Computed values

cubic ordered Si0.125Ge0.875 (space group P-43m, cubic)
functional: GFN1-xTB (tight binding)
shear modulus (Hill average): 34.45 GPa
Young's modulus (Hill average): 88.56 GPa
energy of mixing from Si and Ge in the Fd-3m structure: -18.91 meV/atom
Poisson's ratio (Hill average): 0.285
Vickers hardness (empirical estimate): 5.201 GPa
longitudinal speed of sound in a polycrystal: 4.976 km/s

RuCo4 (space group C2/m), (001) surface, 5.3 Å film
functional: r2SCAN
net magnetic moment: 1.67 μB per atom

monoclinic ordered In0.5Ga0.5P0.5As0.5 (space group Pm, monoclinic)
functional: r2SCAN
bulk modulus: 70 GPa

AlN (space group F-43m), (110) surface, 7.8 Å film
functional: HSE06@PBE
ionization potential: 6.36 eV
lab value: AlN (P63mc): ionisation energy = 9.5 eV (air-exposed epitaxial film, unchanged after sputter and anneal, synchrotron ARUPS)

zincblende AlAs, Sb replacing As (Sb(As)), 1 out of 27
functional: GLLB-SC
calculated widest gap near the Fermi level: 2.500 eV
calculated gap between filled and empty levels: 2.500 eV
lab value: undoped AlAs (F-43m): band gap = 2.16 eV (approximate)

orthorhombic ordered Mg0.2Cd0.2Hg0.6S (space group Imm2, orthorhombic), (1 0 0) slab, 4.1 Å thick film
functional: r2SCAN
electron affinity: 4.11 eV

MgGeO3 ilmenite, (0001) slab, 9.2 Å thick film
functional: PBE+rVV10L
remark: doubtful: it includes the strain energy of another functional's geometry
surface energy: 1.19 J/m²

monoclinic Li2ZnSi3 (space group Cm, monoclinic), neutral antisite Li on the Si sublattice (Li(Si)) (next to 3 Li and 4 Si), supercell size: 24 atoms, reference: pure elements
functional: PBE
formation energy: 0.27 eV

HfNbAlC (space group P-3m1), (11-20) surface, 4.8 Å film
functional: PBE
density of states within about 0.2 eV of the Fermi level: 0.667 states/eV per atom

ordered Ga0.5Al0.5N, (110)-cut slab, ~8 Å thick ({100} of the parent cubic lattice)
functional: LDA
electron affinity: 3.82 eV

orthorhombic Ti2CoNiSi2 (space group Pmn21, orthorhombic)
functional: PET-OMat-S (machine-learned potential)
bulk modulus: 169 GPa

NbPt2Si3 (space group Pmc21), As substituting for Si (next to 1 Nb, 5 Pt and 2 Si), 1 in 12
functional: r2SCAN+D3(BJ)-ATM+SOC
remark: doubtful: it includes the strain energy of another functional's geometry
substitution energy: 0.59 eV